DFT results

Q: What does GGA-PBE give for TiTaCo2Si2 [P21/m]?
A: The ⟨d⟩ from the Ta site to its 15 NNs is 2.859 Å.